First-principles data

compound & space group & theory & result \\
\hline
rhombohedral Er₆CsCI₁₂ & R3̄ & r2SCAN+rVV10 & Bader partial charge averaged over Cs sites 0.85 e; Bader partial charge averaged over Er sites 1.66 e; Bader partial charge averaged over C sites -2.50 e; Bader partial charge averaged over I sites -0.69 e \\
rhombohedral Cu₉Ca₂Sr & R3̄m & r2SCAN & Bader partial charge averaged over Sr sites 1.32 e; Bader partial charge averaged over Ca sites 1.30 e; Bader partial charge averaged over Cu sites -0.44 e \\
orthorhombic CrMnMg₁₄O₁₆ & Pmmm & r2SCAN+U & Bader partial charge averaged over Mg sites 1.74 e; Bader partial charge averaged over Mn sites 1.47 e; Bader partial charge averaged over Cr sites 1.41 e; Bader partial charge averaged over O sites -1.71 e \\
orthorhombic In₃Ag₂Ba & Cmcm & r2SCAN & Bader partial charge averaged over Ba sites 1.23 e; Bader partial charge averaged over Ag sites -0.42 e; Bader partial charge averaged over In sites -0.13 e \\
monoclinic Nb₃Hf₂MgN₆ & C2/m & r2SCAN & Bader partial charge averaged over Mg sites 1.72 e; Bader partial charge averaged over Hf sites 2.23 e; Bader partial charge averaged over Nb sites 1.76 e; Bader partial charge averaged over N sites -1.91 e \\
monoclinic AlLa₆Te₅ & C2/m & r2SCAN+rVV10 & Bader partial charge averaged over La sites 1.47 e; Bader partial charge averaged over Al sites -1.75 e; Bader partial charge averaged over Te sites -1.41 e \\
hexagonal Fe₃V₂Si & P6₃/mmc & r2SCAN & Bader partial charge averaged over V sites 0.97 e; Bader partial charge averaged over Fe sites -0.45 e; Bader partial charge averaged over Si sites -0.59 e \\
CH5ClN6 & P21/c & r2SCAN+rVV10 & Bader partial charge averaged over C sites 1.62 e; Bader partial charge averaged over H sites 0.52 e; Bader partial charge averaged over N sites -0.58 e; Bader partial charge averaged over Cl sites -0.75 e \\
Ba2Tb2Co4O11 & P2 & r2SCAN+U & Bader partial charge averaged over Ba sites 1.57 e; Bader partial charge averaged over Tb sites 2.23 e; Bader partial charge averaged over Co sites 1.53 e; Bader partial charge averaged over O sites -1.25 e \\
orthorhombic SnBa₂S₄ & Pna2₁ & r2SCAN+rVV10 & Bader partial charge averaged over Ba sites 1.53 e; Bader partial charge averaged over Sn sites 1.58 e; Bader partial charge averaged over S sites -1.16 e \\
tetragonal YbRb₂I₄ & I4/mmm & r2SCAN+rVV10 & Bader partial charge averaged over Rb sites 0.86 e; Bader partial charge averaged over Yb sites 1.46 e; Bader partial charge averaged over I sites -0.80 e \\
tetragonal CoScBN & P4/nmm & r2SCAN & Bader partial charge averaged over Sc sites 1.85 e; Bader partial charge averaged over Co sites -0.19 e; Bader partial charge averaged over B sites 0.40 e; Bader partial charge averaged over N sites -2.06 e \\
cubic PdCs₂H₆ & Fm3̄m & r2SCAN & Bader partial charge averaged over Cs sites 0.83 e; Bader partial charge averaged over Pd sites 0.19 e; Bader partial charge averaged over H sites -0.31 e \\
monoclinic V₂CuSe₄ & Pm & r2SCAN & Bader partial charge averaged over Cu sites 0.45 e; Bader partial charge averaged over V sites 1.39 e; Bader partial charge averaged over Se sites -0.81 e \\
tetragonal GaRu₄Ti₅ & P4/mmm & r2SCAN & Bader partial charge averaged over Ti sites 1.38 e; Bader partial charge averaged over Ru sites -1.47 e; Bader partial charge averaged over Ga sites -1.00 e \\
orthorhombic In₄Mg₃Ba₂ & Cmce & r2SCAN & Bader partial charge averaged over Ba sites 1.11 e; Bader partial charge averaged over Mg sites 1.20 e; Bader partial charge averaged over In sites -1.46 e \\